First-principles data

Compound & System & Method & Remark & Result \\
\hline
AlN & Cl at the N position (Cl_N), charge +2, atom: N with 5 Al at 1.93 to 2.28 Å, 4.7 Å from the defect & r2SCAN ΔSCF & such values missed their lab check & binding-energy shift of the N 1s photoemission peak from its position in the defect-free material 1.30 eV; N 1s BE shift due to initial-state effects, relative to the perfect lattice 1.44 eV; final-state contribution to the N 1s core-level shift relative to the perfect crystal -0.14 eV \\
GaN & Ge at the Ga position complexed with a missing Ga atom (Ge_Ga–v_Ga), charge -2, atom: N with 3 Ga at 1.84 to 1.85 Å, 2.1 Å from the defect & HSE06 ΔSCF on r2SCAN geometries & such values missed their lab check & binding-energy shift of the N 1s photoemission peak from its position in the defect-free material -2.24 eV \\
hydroxylated (010) surface of β-Ga2O3 with OH densities of 5.8 nm⁻² (terminal) and 5.8 nm⁻² (bridging) & N atom (in C9H24HfN3; bonded to 2 C and Hf; one of 3 alike) of the adsorbed product of the step O-H* + Hf(NEtMe)4 → O-Hf(NEtMe)3* + HNEtMe, coverage 0.73 per nm² & PBEsol ΔSCF on r2SCAN+rVV10 geometries & not checked against measurements; the product may have lower forms & N 1s core-level shift relative to N bonded to 2 C and one Hf in gas-phase Hf(NEtMe)4 -1.03 eV \\
α-cristobalite SiO2(101) slab with single (Q3) silanols at a coverage of 4.9 nm⁻² & N atom (in a molecule with no bond to the surface; bonded to H, C and N; donating an H bond to O) of intact adsorbed 1,2,4-triazole, coverage 0.61 per nm² & HSE06 ΔSCF on r2SCAN+rVV10 geometries & not checked against measurements & core-level N 1s binding-energy shift (relative to N bonded to H, C and N in gaseous triazole) -0.06 eV \\
clean RuAl(110) & N atom (bonded to 2 C and Zr, and to Ru of the surface; one of 2 alike) of intact adsorbed ZrCp(NMe2)3, coverage 1.00 per nm² & RPBE ΔSCF on r2SCAN+rVV10 geometries & not checked against measurements & ΔBE(N 1s) vs. N bonded to 2 C and Zr in CpZr(NMe2)3(g), after adding the work function Φ of the adsorbate-free surface 0.45 eV \\
model of the nitrided Si(001)–SiO2 interface & N atom (bonded to 3 Si at 1.74 to 1.79 Å; 3.2 Å from the defect's centre; 2.1 Å into the amorphous SiO2 from the interface) at a Si dangling bond (backed by three Si, a centre of the Pb family) (charge -1; 1.0 Å into the Si from the interface) in a stack & r2SCAN ΔSCF on HSE06 geometries & atoms' shifts narrowly missed their lab check; one small model of the interface & N 1s binding energy shift with respect to the same atom without the defect -0.74 eV \\
Ru(0001) with 1 ML of H in fcc sites & N atom (bonded to 3 C; one of 2 alike) of intact adsorbed 1,3-dimethylimidazol-2-ylidene, coverage 0.99 per nm² & PBEsol ΔSCF on r2SCAN+rVV10 geometries & not checked against measurements; at best metastable, as a reacted form is lower; the hole is probably overscreened in this small cell & core-level N 1s binding-energy shift (relative to N bonded to 3 C in gaseous IMe, after adding the adsorbate-free surface's work function) -0.14 eV \\
clean (111) surface of rhodium & N atom (bonded to N and C, and to Rh of the surface) of intact adsorbed benzotriazole, coverage 1.01 per nm² & RPBE ΔSCF on r2SCAN+rVV10 geometries & not checked against measurements & core-level N 1s binding-energy shift (relative to N bonded to N and C in gaseous benzotriazole, after adding the adsorbate-free surface's work function) -1.49 eV \\
Si3N4 on polar Al0.25Ga0.75N surfaces & N atom (bonded to 3 Si at 1.69 to 1.83 Å; 2.6 Å from the defect's centre; 5.1 Å into the amorphous Si3N4 from the interface at the metal face (0001) of Al0.25Ga0.75N) at an N dangling bond (backed by two Si) (charge 0; spin moment 1 μB; 3.3 Å into the amorphous Si3N4 from the interface at the metal face (0001) of Al0.25Ga0.75N) in a stack & r2SCAN ΔSCF on HSE06 geometries & atoms' shifts narrowly missed their lab check; one small model of the interface; the mean of any spin-split line & N 1s binding energy shift with respect to the same atom without the defect -0.06 eV \\
Si & substitutional Sn dopant complexed with the N interstitial (Sn_Si–N_i), charge -1, atom: N with 3 Si at 1.74 to 1.76 Å, part of the defect & PBEsol ΔSCF on r2SCAN geometries & such values missed their lab check; one k-point can split like atoms by about 0.3 eV & N 1s XPS chemical shift vs. N on the Si site (q = -1) -0.31 eV \\
SiO2 on polar GaN surfaces & N atom (bonded to 4 Ga at 1.92 to 1.98 Å; 0.7 Å into the GaN from the interface at the N face (000-1) of GaN) in a stack & HSE06 ΔSCF & atoms' shifts narrowly missed their lab check; one small model of the interface & EB − ⟨EB⟩ for N 1s (average taken inside the GaN) -0.04 eV \\
bare W(110) & N atom (in C6H18N3Ti; bonded to 2 C and Ti) of the adsorbed product of the step Ti(NMe2)4 → Ti(NMe2)3* + NMe2*, coverage 0.88 per nm² & RPBE ΔSCF on r2SCAN+rVV10 geometries & not checked against measurements; the product may have lower forms & N 1s binding energy shift with respect to N bound to 2 C and one Ti in gas-phase TDMAT (work function of the adsorbate-free surface added) -0.32 eV \\
hydroxylated monoclinic HfO2(-111), with 2.3 terminal OH and 2.3 bridging OH per nm² & N atom (in C9H24HfN3; bonded to 2 C and Hf) of the adsorbed product of the step O-H* + Hf(NEtMe)4 → O-Hf(NEtMe)3* + HNEtMe, coverage 0.76 per nm² & r2SCAN ΔSCF on r2SCAN+rVV10 geometries & not checked against measurements; the product may have lower forms & N 1s core-level shift relative to N bonded to 2 C and one Hf in gas-phase Hf(NEtMe)4 -0.22 eV; initial-state N 1s binding energy shift with respect to N bound to 2 C and Hf in gaseous TEMAH 0.58 eV; screening part of the N 1s CLS (ref. N bonded to 2 C and Hf in TEMAH gas) -0.80 eV \\
clean (110) surface of molybdenum & N atom (bonded to 2 C, and to Mo of the surface) of intact adsorbed 1,2,4-triazole, coverage 0.89 per nm² & RPBE ΔSCF on r2SCAN+rVV10 geometries & not checked against measurements & core-level N 1s binding-energy shift (relative to N bonded to 2 C in gaseous triazole, after adding the adsorbate-free surface's work function) -2.26 eV \\
CoSi2(111) (bare, Si-Co-Si termination) & N atom (bonded to 2 C and Ta; N-C 1.46 Å, N-Ta 2.04 Å; one of 3 alike) of intact adsorbed Ta(NMe2)5, coverage 0.91 per nm² & PBEsol ΔSCF on r2SCAN+rVV10 geometries & not checked against measurements; at best metastable, as a reacted form is lower; the hole is probably overscreened in this small cell & core-level N 1s binding-energy shift (relative to N bonded to 2 C and Ta in gaseous Ta(NMe2)5, 1.44, 1.45 and 2.03 Å from its heavy neighbours, after adding the adsorbate-free surface's work function) 0.62 eV \\
cubic BN & missing B atom (v_B), charge -3, atom: N with 3 B at 1.46 Å, 1.7 Å from the defect & r2SCAN ΔSCF & such values missed their lab check & binding-energy shift of the N 1s photoemission peak from its position in the defect-free material -4.26 eV; N 1s BE shift due to initial-state effects, relative to the perfect lattice -4.48 eV; final-state contribution to the N 1s core-level shift relative to the perfect crystal 0.22 eV \\